Computed values

| formula | symmetry | method | result |
|---|---|---|---|
| monoclinic Cd$_2$Sb$_2$AsI | C2/c | G₀W₀@r2SCAN | electrons' onset of fast impact ionisation by G0W0 4.68 eV; holes' onset of fast impact ionisation by G0W0 3.7 eV; lifetime of electrons 15 eV above the conduction bottom by G0W0 0.51 fs; calculated band gap by G0W0, as the ionisation rates use it 1.15 eV |
| orthorhombic ReP$_3$ | Pnma | G₀W₀@r2SCAN | electrons' onset of fast impact ionisation by G0W0 3.71 eV; calculated band gap by G0W0, as the ionisation rates use it 0.38 eV; holes' onset of fast impact ionisation by G0W0 3.4 eV; lifetime of electrons 15 eV above the conduction bottom by G0W0 0.55 fs |
| rhombohedral Zn$_4$Te$_3$Se | R3m | G₀W₀@r2SCAN | electrons' onset of fast impact ionisation by G0W0 7 eV; calculated band gap by G0W0, as the ionisation rates use it 1.84 eV; holes' onset of fast impact ionisation by G0W0 11.0 eV; lifetime of electrons 15 eV above the conduction bottom by G0W0 0.62 fs |
| hexagonal MgInBr$_3$ | P6$_3$/mmc | G₀W₀@r2SCAN | electrons' onset of fast impact ionisation by G0W0 7.21 eV; calculated band gap by G0W0, as the ionisation rates use it 5.53 eV; holes' onset of fast impact ionisation by G0W0 13.3 eV; lifetime of electrons 15 eV above the conduction bottom by G0W0 0.94 fs |